BaMnRuH6 [Cc] by r2SCAN meta-GGA -> incompressibility 54 GPa
Ba2Zn4Mn2As2Te5 [I-4m2] by r2SCAN+rVV10 -> max. atomic moment 3.97 Bohr magnetons, magnetization 0.00 T, energy by which FM order is favored over the best competing order -426 meV per magnetic atom
Ba3YN3 [P-3] by r2SCAN meta-GGA -> formation enthalpy -0.8 eV per atom
Rh3PtZn3Ge [R3m] by r2SCAN meta-GGA -> calculated electronic band gap 0.0 eV
Zn3Mn5O8 [No. 166] by r2SCAN+U -> formation enthalpy -1.8 eV per atom
Pd2As [No. 36] by r2SCAN+rVV10 -> formation enthalpy -0.4 eV per atom
tricobalt tetraselenide (Co3Se4) [No. 11] by r2SCAN meta-GGA -> formation enthalpy -0.2 eV per atom [experimental value: Co0.75Se (alloy, γ): formation enthalpy = -54.5 kJ/mol (298.15 K, recalculated from 700 K with estimated heat capacity, electrochemical cell EMF)]
KSbF6 [Fm-3m], (320) surface by r2SCAN meta-GGA (remark: perhaps lowered by a distortion) -> γ_surf 0.1 J/m2